Calculated properties

Q: What does GGA-PBEsol give for Pt3ZnPbSb (space group P21/m, #11)?
A: The V/N is 19.3 Å3/atom.

Task: estimate the GGA-PBEsol result for Co7Pt (space group Fmm2).
Answer: V/N 11.0 Å3/atom